First-principles data

We ran r2SCAN+rVV10 on initially bare TiN(100) with 11.2 N per nm² removed and 2 O put in place of each (surface area of 0.71 nm² per cell) (remark: a rebuilt layer, which a real surface needn't reach; from a provisional projection) and found that its mean O-Ti ICOHP (added O bonded to 3 Ti, with at least one of those over 0.6 Å above it) is -4.38 eV and its mean O-Ti bond order ICOBI (added O bonded to 3 Ti, with at least one of those over 0.6 Å above it) is 0.63. When tricarbonyl(2,3-dimethylbutadiene)ruthenium adsorbed on amorphous WO3 with 4.1 OH per nm² (a model of tungsten's native oxide) (1.46 nm² cell, gas at 10 Pa) is calculated with transition-state theory on r2SCAN+rVV10 (remark: not checked against measurements; one patch of a glass that a learned potential made), the log10 of the equilibrium fractional coverage by the intact molecule, ignoring reactions (250 °C) is -7.1. When the reaction C4H12NOSi* + H* → C4H13NOSi at a full inhibitor layer of bis(dimethylamino)dimethylsilane (bound by SiMe2(NMe2)2 + H* → SiC4H12N* + C2H7N; 2.1 per nm²) on a-SiO2 with an OH site density of 4.1 sites/nm² (A = 1.45 nm² per cell) is calculated with rev-vdW-DF2//r2SCAN+rVV10 (remark: r2SCAN+rVV10 missed its lab check on layers' densities and losses; one patch of a glass that a learned potential made; the adsorbed product is no minimum; the slab has a lower form), the reaction energy (to the adsorbed products) is 1.65 eV and the desorption energy of the gaseous product is 0.49 eV. We ran r2SCAN-D4//ωB97X-D3(BJ) on the gas-phase dissociative electron attachment e⁻ + CCl2BrI → CCl2I⁻ + Br (remark: not checked against measurements) and found that its thermochemical threshold energy at 0 K is -0.06 eV. We ran r2SCAN on an O atom (bonded to 3 In; 3.06 Å from the defect) at an O vacancy holding one H (charge -1; as H on metal; the missing O was bonded to 4 In; nearest metals In at 2.2 Å, In at 2.2 Å, In at 2.2 Å, In at 2.3 Å and In at 3.6 Å) in amorphous In-Ga-Zn-O (In:Ga:Zn = 10:1:1) (remark: such values missed their lab check; a learned potential made the glass; it may ionize in a larger cell; metals trap two of the electrons, and in HSE06 such forms are almost never as stable as charge +1) and found that its quadrupole coupling C_Q of ¹⁷O is 4.65 MHz and its field-gradient asymmetry η is 0.19. When the reaction Si-O + HCl → Si-Cl + H-O of one molecule with one Si-O bond in organosilicate glass (SiCOH) with one methyl group to three Si (modelled as Si30C10O55H30) (at the bond with the lowest transition state found) is calculated with rev-vdW-DF2 on r2SCAN+rVV10 geometries (remark: barely checked against measurements; the glass is a bond-switching model; probably about 0.2 eV too low, to judge by coupled cluster on molecules), the activation barrier (from the molecule's lowest state beside the bond) is 1.20 eV. We ran RPBE//rev-vdW-DF2 on *SiCl3CH3 → *SiCl2CH3 + *Cl over W(110) (remark: the reactant is unbound in this method, so this means little) and found that its activation barrier from the adsorbed reactant is 0.43 eV. We ran RPBE//rev-vdW-DF2 on Cu(acac)2 adsorbed on Al-terminated θ-CuAl2(001) precovered with 2.7 C2H5 per nm² (1.83 nm² cell, acac: acetylacetonate) (remark: the same calculation in rev-vdW-DF2 missed its lab check on clean surfaces; the surface itself rearranges; a bond is so stretched that an adsorbate may be little more than its pieces; it may split as it lands) and found that its adsorption energy (negative if bound) is -1.22 eV and its change in adsorption energy from the clean surface (positive if weaker) is 0.85 eV. When the reaction SiH3CH3(g) → SiH2CH3* + H* (dissociative adsorption) at the two atoms of one dimer (bare Si and bare Si) on clean silicon (001) 2×1 surface under an equibiaxial in-plane strain of −3.0% (A = 2.22 nm² per surface cell) is calculated with transition-state theory on rev-vdW-DF2//r2SCAN+rVV10 (remark: r2SCAN+rVV10 missed its lab check on barriers), the log10 of the rate of crossing the barrier in s⁻¹ (from the gas at 1 Torr, per free site, 400 °C) is 2.4, the log10 of the rate of crossing the barrier in s⁻¹ (from the gas at 1 Torr, per free site, 600 °C) is 2.4, the log10 of the rate of crossing the barrier in s⁻¹ (from the gas at 1 Torr, per free site, 800 °C) is 2.4, the log10 of the rate of crossing the barrier in s⁻¹ (from the gas at 1 Torr, per free site, 1000 °C) is 2.4, the log10 of the rate constant of crossing the barrier in s⁻¹ (from the adsorbed state, 400 °C) is 9.5 and the log10 of the rate constant of crossing the barrier in s⁻¹ (from the adsorbed state, 600 °C) is 10.2. When an O atom (bonded to 3 In and 1 Ga at 1.90 to 2.27 Å) in amorphous InGaZnO4 (cooled at 3 K/ps) (defect-free, quenched sample 3) is calculated with HSE06 on r2SCAN geometries (remark: such values missed their lab check; a learned potential made the glass), the quadrupole coupling C_Q of ¹⁷O is -2.92 MHz. When gaseous RhOCl2⁺ (cation of: dichlorooxorhodium) is calculated with ωB97M-V//ωB97X-D3(BJ) (remark: a ground state's spin is unsure), the ground-state spin multiplicity is 3. We ran rev-vdW-DF2 on orthorhombic Mo2C and found that its shortest C-C distance is 2.998 Å, its shortest C-Mo distance is 2.098 Å and its shortest Mo-Mo distance is 2.872 Å. When SiH2 adsorbed on Si-terminated ZrSi2(021) (axes c < a < b) is calculated with rev-vdW-DF2 (remark: this method missed its lab check), the formation energy (against SiH4(g) and H2(g)) is -0.86 eV. We ran r2SCAN+rVV10 on MoF6 on H-terminated Si0.5Ge0.5(100)-(2×1), with one H per dimer atom (molecular adsorption, coverage 0.82 nm⁻²) (remark: the gap nearly closes, so it's sensitive to the cell and method; one random arrangement of the alloy; at best metastable, as a reacted form is lower in r2SCAN+rVV10) and found that its shortest nonbonded distance from adsorbate F to surface Ge is 3.10 Å and its largest change in Mo-F bond length on adsorption is 0.060 Å. When Zr(NMe2)4 adsorbed on bare Mo(110) (coverage 0.89 per nm², intact) is calculated with rev-vdW-DF2, the shortest bond from adsorbate Zr to surface Mo is 2.97 Å. We ran r2SCAN+rVV10//rev-vdW-DF2 on decomposition of surface-bound CH2OH to CH2* and OH* on Ru/Si-terminated CsCl-type RuSi (110) (remark: the same calculation in rev-vdW-DF2 missed its lab check) and found that its activation barrier from the adsorbed reactant is 0.46 eV. We ran HISS on a-InGaZnO (In:Ga:Zn = 1:3:2) with one O atom replaced by N (site bonds in the undoped host: Ga–O 1.84 Å, Zn–O 1.88 Å, In–O 2.22 Å, E_F = E_VBM + E_g, atomic references ½N2 and ½O2) (remark: a learned potential made the glass; not checked against measurements, and a related check on crystals missed; one site in one model) and found that its formation energy (charge +1) is 6.88 eV and its formation energy (charge -1) is 2.88 eV. We ran r2SCAN on Rh (space group Fm-3m, #225) (under (111)[1-10] shear, all other stress components relaxed) and found that its strain energy (at 17.5% shear strain) is 145.0 meV/atom. When gaseous MoMeF5⁻ (doublet, anion of: pentafluoro(methyl)molybdenum) is calculated with ωB97X-D3(BJ), the lowest Hirshfeld spin population on one F atom is -0.01 and the highest Hirshfeld spin population on one F atom is 0.06. When the decomposition of adsorbed Al(CH3CH(CH2)CH3)Cl2 to adsorbed AlCl2 and CH3CH(CH2)CH3 on aluminum-terminated Al3Ti(110) is calculated with harmonic transition-state theory on r2SCAN+rVV10//rev-vdW-DF2 (remark: the same calculation in rev-vdW-DF2 missed its lab check on barriers; the saddle has no imaginary mode on a rigid slab), the log10 of the forward rate constant in s⁻¹ (200 °C) is 7.7, the log10 of the forward rate constant in s⁻¹ (300 °C) is 8.5, the log10 of the forward rate constant in s⁻¹ (400 °C) is 9.0, the log10 of the backward rate constant in s⁻¹ (300 °C, per site at unit coverages) is 11.2 and the log10 of the reaction probability per collision from the gas (300 °C) is 0.0. When wurtzite Al0.67Sc0.33N containing 16.7 at.% gadolinium relative to total cations (relaxed lattice parameters and positions (zero stress), one Al24Sc16Gd8N48 SQS, no configurational averaging) is calculated with LDA, the static permittivity perpendicular to c (at fixed strain) is 11.29 and the static permittivity along c (at fixed strain) is 16.41. We ran transition-state theory on rev-vdW-DF2//r2SCAN+rVV10 on tetrakis(dimethylamido)hafnium adsorbed on a full inhibitor layer of 1,2,4-triazole (bound by triazole + NH2* → C2H2N3* + NH3; 3.4 per nm²) on a-Si3N4 with 4.3 NH2/nm² and 4.3 NH/nm² (at a gas pressure of 10 Pa, in a 1.16 nm² simulation cell) (remark: not checked against measurements; one patch of a glass that a learned potential made; the slab has a lower form; with estimated vibrations) and found that its log10 of the equilibrium fractional coverage by the intact molecule, ignoring reactions (250 °C) is -10.3. When oxygen vacancy in amorphous In–Ga–Zn–O (In:Ga:Zn = 1:1:4) (mean of O bonded to 2 In and 1 Zn) is calculated with r2SCAN (remark: a learned potential made the glass; not checked against measurements), the energy relative to the average O site (charge +2) is 0.05 eV. We ran optB88-vdW//rev-vdW-DF2 on the surface dissociation step C2H6(ad) → 2 CH3(ad) on copper(111) (remark: the same calculation in rev-vdW-DF2 missed its lab check) and found that its activation barrier from the adsorbed reactant is 2.86 eV and its energy of the transition state relative to the gas-phase reactant is 2.59 eV. When the gas-phase reaction Hf(tBu)4 → HfH(tBu)3 + Me2C=CH2 is calculated with ωB97M(2)//PBE0-D3(BJ) (remark: not checked against measurements), the reaction enthalpy at 298 K is 99.6 kJ/mol. When attack by OH⁻(aq) on the SiON model cluster Si(OSiH3)2(NH2)-OSiH3 with rupture of the Si–O bond (3 additional explicit water molecules, 1 M etchant, associative mechanism) is calculated with ωB97M-V/C-PCM//B3LYP-D4 (remark: this method missed its lab check; the change with temperature is unreliable), the log10 of the Eyring rate per bond in s⁻¹ (80 °C, 1 mol/L of etchant) is 4.3. We ran r2SCAN+rVV10 on MeSO3H adsorbed on bare Ru(0001) (molecular adsorption, coverage 0.99 nm⁻²) (remark: at best metastable, as a reacted form is lower in r2SCAN+rVV10) and found that its shortest bond from adsorbate O to surface Ru is 2.29 Å, its largest change in O-H bond length on adsorption is 0.055 Å, its largest change in S-O bond length on adsorption is -0.052 Å and its largest change in S-C bond length on adsorption is -0.015 Å. When an isolated pair of neutral Cd and W atoms (lowest electronic state found, relative to the separate atoms) is calculated with scalar-relativistic MP2 (remark: not checked against measurements; lacks spin-orbit coupling, which matters here), the interaction energy (1.1 Å apart) is 166.8 eV, the interaction energy (1.2 Å apart) is 108.3 eV, the interaction energy (1.3 Å apart) is 71.39 eV, the interaction energy (1.4 Å apart) is 47.65 eV, the interaction energy (1.5 Å apart) is 32.31 eV and the interaction energy (1.6 Å apart) is 22.03 eV. When the transition state in the aqueous cleavage of the B-O bond of [BF3-OH]⁻ by HF (3 further explicit waters, etchant at 1 mol/L, direct path with no adduct; at this point: B-F forms and B-O breaks) is calculated with ωB97M-V/SMD//B3LYP-D4, the B-O Wiberg bond order (bond to the leaving group) is 0.18, the intrinsic atomic orbital charge on the central B is 1.14 e, the intrinsic atomic orbital charge on the leaving O is -0.72 e and the B-F Wiberg bond order (forming bond) is 0.12. We ran PBE0-D3(BJ)//ωB97X-D3(BJ) on an intermediate in the gas-phase formation of Al(C2H5)(CH3)2 and Zn(C2H5)Cl from Al(CH3)2Cl and Zn(C2H5)2 via ligand exchange (S = 0, new bonds formed and old bonds not yet broken) (remark: not checked against measurements) and found that its enthalpy at 298 K relative to the separated reactants is -69.6 kJ/mol. When an O atom (bonded to 1 In, 1 Ga and 1 Zn at 1.80 to 2.13 Å) in amorphous In-Ga-Zn-O (In:Ga:Zn = 2:3:1) (quenched sample no. 1, free of defects) is calculated with LAK on r2SCAN geometries (remark: such values missed their lab check; a learned potential made the glass), the quadrupole coupling C_Q of ¹⁷O is -4.68 MHz. When a freestanding (011)-oriented ZrO2 thin film 8 cation layers thick, cut from the ferroelectric orthorhombic Pca2_1 phase (polar axis: c, adsorbed HF: 3 per face, cell area: 38 Å²) is calculated with r2SCAN+rVV10 (remark: not checked against measurements), the energy of the crystal that it was cut from relative to the bulk monoclinic (P21/c) phase is 34.8 meV per cation.